When a Zn atom (bonded to 5 O; 3.56 Å from the defect) at interstitial H (charge -1; as H on metal; nearest metals Zn at 1.6 Å, Zn at 1.9 Å, In at 2.2 Å, Zn at 3.0 Å and In at 3.4 Å) in amorphous In-Zn oxide (In:Zn = 1:2) is calculated with LAK on r2SCAN geometries (remark: such values missed their lab check; a learned potential made the glass; usually not the lowest form at this charge), the ⁶⁷Zn quadrupole coupling C_Q (eQV_zz/h) is -10.8 MHz.
We ran LAK on r2SCAN geometries on a Zn atom (neighbours O at 1.84, 1.85 and 1.96 Å; nearest metal In at 3.03 Å; 2.2 Å from the defect) at an O vacancy (charge +2; the missing O was bonded to 1 Ga and 3 Zn; nearest metals Zn at 2.2 Å, Ga at 2.2 Å, Zn at 2.2 Å, Zn at 2.6 Å and Ga at 3.2 Å) in amorphous In-Ga-Zn oxide (In:Ga:Zn = 2:1:3) (remark: such values missed their lab check; a learned potential made the glass; includes a lasting rearrangement of the glass) and found that its ⁶⁷Zn quadrupole coupling C_Q (eQV_zz/h) is 59.2 MHz and its asymmetry ηQ of the quadrupole coupling tensor is 0.40.
When a Zn atom (bonded to 4 O at 1.94 to 2.03 Å) in amorphous In-Zn oxide (In:Zn = 1:5) (defect-free, quenched sample 5) is calculated with r2SCAN with semicore states (remark: such values missed their lab check; a learned potential made the glass), the ⁶⁷Zn quadrupole coupling C_Q (eQV_zz/h) is 10.5 MHz.
When a Zn atom (bonded to 4 O; 3.38 Å from the defect) at interstitial H (charge -1; as H on metal; nearest metals In at 1.7 Å, In at 1.8 Å, In at 2.7 Å, Zn at 3.4 Å and Zn at 3.6 Å) in amorphous InZnO_x (In/Zn = 5/1) is calculated with HSE06 on r2SCAN geometries (remark: such values missed their lab check; a learned potential made the glass; usually not the lowest form at this charge), the ⁶⁷Zn quadrupole coupling C_Q (eQV_zz/h) is 18.2 MHz.
We ran LAK on r2SCAN geometries on a Zn atom (bonded to 4 O at 1.97 to 1.98 Å) in amorphous GaZnO_x (Ga/Zn = 2/1) (pristine structure from quench run 8) (remark: such values missed their lab check; a learned potential made the glass) and found that its ⁶⁷Zn quadrupole coupling C_Q (eQV_zz/h) is -9.5 MHz.
When a Zn atom (bonded to 5 O; 3.50 Å from the defect) at an O vacancy (charge +2; the missing O was bonded to 2 In and 2 Zn; nearest metals Zn at 1.8 Å, In at 2.3 Å, In at 2.3 Å, Zn at 2.8 Å and Ga at 3.3 Å) in amorphous In-Ga-Zn oxide (In:Ga:Zn = 1:1:2) is calculated with HSE06 on r2SCAN geometries (remark: such values missed their lab check; a learned potential made the glass), the ⁶⁷Zn quadrupole coupling C_Q (eQV_zz/h) is -26.0 MHz.
When a Zn atom (neighbours O at 1.91, 1.97, 1.98 and 2.04 Å; nearest metal Zn at 2.77 Å; 3.56 Å from the defect) at interstitial H (charge +1; as a hydroxyl; nearest metals Ga at 2.5 Å, Zn at 2.6 Å, Zn at 2.7 Å, Ga at 2.8 Å and Zn at 3.0 Å) in amorphous GaZnO_x (Ga/Zn = 1/2) is calculated with LAK on r2SCAN geometries (remark: such values missed their lab check; a learned potential made the glass; includes a lasting rearrangement of the glass; the sign means little, as η is near 1), the ⁶⁷Zn quadrupole coupling C_Q (eQV_zz/h) is -16.5 MHz and the asymmetry ηQ of the quadrupole coupling tensor is 0.95.
When a Zn atom (bonded to 4 O; 3.96 Å from the defect) at an O vacancy holding one H (charge -1; as H on metal; the missing O was bonded to 2 Ga and 1 Zn; nearest metals Ga at 1.4 Å, Ga at 1.6 Å, Zn at 1.7 Å, Zn at 3.2 Å and Zn at 3.3 Å) in amorphous GaZnO_x (Ga/Zn = 1/5) is calculated with LAK on r2SCAN geometries (remark: such values missed their lab check; a learned potential made the glass; it may ionize in a larger cell; metals trap two of the electrons, and in HSE06 such forms are almost never as stable as charge +1; the sign means little, as η is near 1), the ⁶⁷Zn quadrupole coupling C_Q (eQV_zz/h) is -22.6 MHz.